compound	symmetry	case	method	remark	result
reaction MoH2(NH3)Cp2* → MoH(NH3)Cp2* + H* on Mo/N-terminated β-Mo2N(001)	-	-	rev-vdW-DF2	this method missed its lab check; an adsorbate's ring lies on the surface, and has nearly left its metal; the barrier may be far too high, as the path may not begin at the reactant's lowest pose	intrinsic activation energy of the surface step, from the adsorbed reactant 0.85 eV
pristine (0001) facet of α-phase Al2O3	-	C atom (in C11H10Co2O5; bonded to O and Co; one of 5 alike) of the adsorbed product of the step CCTBA → CO* + C11H10Co2O5* (CCTBA dissociates at its Co-C bond), adsorbed at an areal density of 0.73/nm²	r2SCAN ΔSCF on r2SCAN+rVV10 geometries	its lab check passed, but had no case like this; the product may have lower forms; less sure, as electrons probably drifted into a level that the hole pulls down	BE(C 1s) relative to E_vac of the surface prior to adsorption (single-line experimental calibration) 292.17 eV
hafnium silicate	I41/amd	antisite Si on the Hf sublattice paired with a Ti-on-Hf substitution, lowest-energy structure taken separately for each charge	DD-r2SCAN	the supercell may bias an open shell's anisotropy; not checked against measurements	formation energy shift per percent of tensile biaxial (001) strain, q = +1, at EF = EV 520 meV/%; strain derivative of the defect formation energy for uniaxial stress along [100] (tensile strain positive), charge state +1, EF at the VBM, minimum over defect orientations 213 meV/%; maximum strain derivative of the defect formation energy over orientations, uniaxial tension along [100], charge state +1, Fermi level at the VBM 281 meV/%
metathesis reaction BBr3 + Al(CH3)2Cl → BBr2Cl + Al(CH3)2Br in the gas phase	-	-	transition-state theory with Eckart tunneling on PBE0-D3(BJ)//ωB97X-D3(BJ)	not checked against measurements; overstated, as the saddle lies below the reactants	log10 k_HPL at 100 °C (k in cm³/molecule/s) -12.1; log10 k_HPL at 200 °C (k in cm³/molecule/s) -12.7; log10 k_HPL at 300 °C (k in cm³/molecule/s) -13.1; log10 k_HPL at 400 °C (k in cm³/molecule/s) -13.4
amorphous Ga-Zn oxide (Ga:Zn = 1:1)	-	O atom (neighbours Ga at 1.83 Å (which has 4 O), Zn at 1.91 Å (4 O), Zn at 1.94 Å (3 O); 3.03 Å from the defect) at an O vacancy (charge 0; the missing O was bonded to 1 Ga and 2 Zn; nearest metals Ga at 1.5 Å, Zn at 1.6 Å, Zn at 1.8 Å, Zn at 2.9 Å and Zn at 3.8 Å)	LAK with a full core hole on r2SCAN geometries	such values missed their lab check; a learned potential made the glass	O K-edge absorption onset shift relative to the same atom without the defect -0.22 eV; O K-edge XAS centroid shift vs. the same atom in the defect-free structure -0.07 eV
TiN/Al0.67Sc0.33N/TiN stack in short circuit ((0001)-oriented wurtzite film, Ti-terminated (111) electrodes)	-	d = 8 cation planes, chain-ordered alloy, rock-salt TiN strained to the film, ideal abrupt interfaces, one domain, W for the metal of the first electrode plane at the top interface, polarized away from the top interface	PBEsol with a finer k-mesh on r2SCAN+rVV10 geometries	the same calculation in HSE06 missed its lab check; the electrode is strained by up to 5.6%; an electrode reconstructed	Φn (P pointing away from the interface) 0.55 eV; n-type SBH (polarization into the interface) 1.43 eV; Φp (P pointing away from the interface) 2.35 eV; hole barrier Φh at the interface with positive bound polarization charge 1.47 eV
the reactant complex of the gas-phase abstraction Ti(CH3)Cl3 + SiCl3 → Ti(CH3)Cl2 + SiCl4	-	doublet	PW6B95-D3(BJ)//ωB97X-D3(BJ)	not checked against measurements	enthalpy minus the summed enthalpies of the isolated reactants, all at 298 K -25.1 kJ/mol
trinickel silicide	Pm-3m	V_Ni–Ar complex, Ar coordination: 11 Ni + 1 Si, one Si atom shifted from Si site to Ni site	r2SCAN	-	net Bader charge of argon -0.19 e; argon atomic volume V from Bader partitioning 13.0 Å3
hexagonal lanthana	P-3m1	Ge-on-La substitution paired with an Y-on-La substitution, charge +1, atom: Ge with 4 O at 1.76 to 1.81 Å, part of the defect	HSE06 ΔSCF on r2SCAN geometries	such values missed their lab check	Ge 2p BE shift referenced to the germanium-on-lanthanum defect with charge +1 -0.07 eV
reaction Co(tmeda)Cl2* → Co(CH3N(CH3)CH2CHN(CH3)CH3)Cl2* + H* on Si-terminated CoSi2(111)	-	tmeda: tetramethylethylenediamine	optB88-vdW//rev-vdW-DF2	this method puts whole depositions too far uphill; a bond is so stretched that an adsorbate may be little more than its pieces	surface reaction energy ΔE, each adsorbate in its own cell -0.04 eV
TS-2 of aqueous HF2⁻ attack, with NH4⁺, cleaving the Ge–Si bond in Ge(OH)3-SiH3, a SiGe cluster model	-	3 further explicit waters, etchant at 1 mol/L, its parts already together, associative path; at this point: Ge-Si breaks and 2 H transfers	B3LYP-D4/C-PCM	-	germanium–silicon separation along the bond to the leaving group 3.638 Å; magnitude of the imaginary wavenumber 75 cm⁻¹
gas-phase dissociative ionization e⁻ + Mg(iPr)2 → Mg(iPr) + iPr⁺ + 2 e⁻	-	-	ωB97M-V//ωB97X-D3(BJ)	not checked against measurements	thermochemical threshold at 0 K 9.34 eV
zinc-blende GaAs	F-43m	Mg on Ga's site next to a vacancy of As, charge +1, spin 1/2, about C3v symmetry, nucleus: As with 4 Ga at 2.45 to 2.46 Å, 6.03 Å from the atom with the most spin, mean of 6 alike	r2SCAN on HSE06 geometries	this charge is never the stable one; not fully relaxed	quadrupole coupling constant e²qQ/h of ⁷⁵As 10.7 MHz; net spin within the atom's Voronoi cell 0.004 electrons
interstitial O near the interface of SiO2 on Si(001) (model 2)	-	1.5 Å into the Si from interface 1, bonded to 2 Si at charge 0, Fermi level at the VBM of Si, against O2 molecules	HSE06	one site in one model; not checked against measurements	defect formation energy in charge state 0 -4.54 eV
Cd-doped 3C-SiC (F-43m) with 3.12% of the Si sites substituted (1.5×10²¹ cm⁻³)	-	without spin-orbit coupling, periodic arrangement of neutral dopant atoms, undoped bulk r2SCAN cell dimensions	r2SCAN	not checked against measurements; a negative gap means that bands overlap	calculated doped-supercell band gap (filled to empty bands, sampled k-points) -0.195 eV
bare Mo(110)	-	band of the umbrella of CH3 bonded to N (2 modes per cell) at the reacting site before the step NMe2* → NMe* + CH3* (earlier: NMe2 is adsorbed alone), 1.1 nm² cell	r2SCAN+rVV10	such values missed their lab check in r2SCAN+rVV10	lowest harmonic frequency in the band 1419 cm⁻¹; upper end of the band's harmonic frequency range 1448 cm⁻¹
metathesis reaction Ga(CH3)3 + BBr3 → Ga(CH3)2Br + BBr2CH3 in the gas phase	-	-	ωB97X-D3(BJ)	-	Ga–Br internuclear separation for the new bond in the first-listed product 2.31 Å; MBO(Ga–Br) for the new bond in the first product 1.02; q_Hirshfeld(Ga) in product 1 0.50 e; length of the newly formed B–C bond in the second product 1.55 Å; MBO(B–C) for the new bond in the second product 1.23; q(B) (Hirshfeld, second product) 0.14 e
Ge solute at the Σ3 (112)[1-10] STGB in fcc Cu	-	Cu substitutional site, 2.5 Å off the boundary plane, 1 solute/0.63 nm²	r2SCAN	this method missed its lab check	segregation energy ΔE_seg from a bulk Cu substitutional site (negative if bound) -0.07 eV
aqueous [GeOF2]²⁻	-	trigonal pyramidal, singlet	ωB97M-V/SMD//B3LYP-D4 with no outer waters	-	highest occupied MO energy -7.611 eV; E(LUMO) (may correspond to a diffuse state) 1.620 eV; implicit-solvent free energy of solvation -966.4 kJ/mol; dipole moment relative to the centre of mass 6.02 D
OH adsorbed on Rh(211) with an C precoverage of 7.5 nm⁻²	-	in-plane cell area 1.07 nm²	RPBE//rev-vdW-DF2	the same calculation in rev-vdW-DF2 missed its lab check on clean surfaces; the surface itself rearranges; the search may have missed a lower arrangement of the layer; may include a further rebuilding of the surface	reaction energy of formation from gaseous H2O and gaseous H2 0.11 eV; change in adsorbate binding energy from the clean surface (positive = weakened, negative = strengthened) 0.31 eV
monoclinic HfO2	P21/c	C on O's site next to La on Hf's site, charge +2, spin 1/2, on the O site with 3 Hf at a mean 2.08 Å, about C1 symmetry, nucleus: La with 7 O at 2.23 to 2.90 Å, part of the defect, 3.22 Å from the atom with the most spin	PBEsol on HSE06 geometries	the isotropic part lacks core polarization	isotropic part of the ¹³⁹La hyperfine tensor 14.7 MHz; ¹³⁹La dipolar hyperfine term A_dip (A∥ = A_iso + 2A_dip) 5.10 MHz
clean NiSi(010) (Pnma setting, b the shortest axis)	-	Cl atom (bonded to Ge, and to Si of the surface) of intact adsorbed GeCl4, adsorbed at an areal density of 0.89/nm²	RPBE ΔSCF on r2SCAN+rVV10 geometries	not checked against measurements; the thin slab distorts; the surface is metastable, as it has a lower form; partly dissociated, with a bond stretched by over 18%; at best metastable, as a reacted form is lower	BE(Cl 2p3/2) + Φ(adsorbate-free surface) − BE(Cl 2p3/2, Cl bonded to Ge in GeCl4 gas) -2.78 eV
H-terminated Ge(100)-(2×1), one H per dimer atom, after substituting Cl for 0.8 H per nm²	-	reaction H(surface) + 1/2 Cl2(g) → Cl(surface) + 1/2 H2(g), surface area of 1.28 nm² per cell	HSE06//r2SCAN+rVV10	r2SCAN+rVV10 missed its lab check on metals	integral reaction energy at this coverage, averaged from zero coverage -1.50 eV
carbon	Fd-3m	Mg substitutional paired with the vacancy, spin state with total moment 1 μB for defect charge +1 and 0 μB for defect charge 0	HISS	the spin is unsure; may be a broken-symmetry spin state; such values missed their lab check	photon energy of vertical emission on electron capture at charge +1, if radiative 5.30 eV; optical ionization energy (vertical) for electron detrapping from charge 0 5.60 eV; classical (Franck-Condon) emission energy for radiative hole capture at charge 0 0.42 eV; optical ionization energy (vertical) for hole detrapping from charge +1 0.72 eV